When the Mg-Ru-Al compound Mg2RuAl (P4mm) is calculated with r²SCAN, the cell volume per atom is 17 A^3/atom.

When the neutral N vacancy in sodium hafnium nitride NaHf2N3 (P-3m1) (N-rich) is calculated with PBEsol, the E_form is 3.9 eV.

When AcSCl (Pnma) is calculated with r²SCAN+rVV10, the calculated band-gap energy is 3.9 eV.

We ran PBEsol on HfB2O5 (P21/c) and found that its ΔHf is -2.9 eV atom⁻¹.

We ran r²SCAN on the (201) surface of Au3Zn (Cmce) and found that its WF is 5.0 eV.

When NaZr8TaC8Sb2 (P3m1) is calculated with r²SCAN, the cell volume per atom is 15 A^3/atom.

When the Co-Ir compound Co5Ir2 (C2/m) is calculated with r²SCAN, the bulk modulus B0 is 226 GPa.

When the (211) surface of CoNi7 (Fm-3m) is calculated with r²SCAN (remark: on the CoNi side of (211), nearest to Co and Ni), the energy barrier for H2O dissociation from the molecularly adsorbed state (r²SCAN) is 0.47 eV, the r2SCAN TS energy for H2O dissociation relative to the gas-phase molecule and clean surface is -0.23 eV and the dissociative chemisorption energy of H2O with fragments on neighbouring sites at the r²SCAN level is -1.47 eV.

We ran r²SCAN on the thallium hafnium oxide Tl2HfO3 (P21/m) and found that its ΔHf is -2.2 eV atom⁻¹.

When MgHfAs2 (Pnnm) is calculated with r²SCAN, the ρ is 7.10 g/cm3, the energy relative to competing phases is 49 meV atom⁻¹, the cohesive energy of the solid is 4.37 eV atom⁻¹ and the DOS(EF) is 0.07 per eV per atom.

When ThB2O5 (Pnc2) is calculated with HSE06, the calculated band-gap energy is 6.1 eV.

When the (111) surface of Cd(OH)2 (Cm) is calculated with r²SCAN (remark: may be polar), the surface energy σ is 0.6 J/m2.

We ran HSE06 on Mg3MnO5 (C2/m) and found that its calculated band-gap energy is 4.1 eV.

When CaGe2O5 (Pbam) is calculated with r²SCANh, the ΔHf is -2.3 eV atom⁻¹.

When Se6S (C2) is calculated with G0W0 from r²SCAN (with r²SCAN's spin-orbit coupling added), the calculated G0W0+SOC direct band gap is 2.26 eV and the calculated G₀W₀+SOC gap difference Eg(direct) − Eg(fundamental) is 0.06 eV.

When Pb6BiCuTi16O40 (P1) is calculated with r²SCANh, the calculated band-gap energy is 2.7 eV.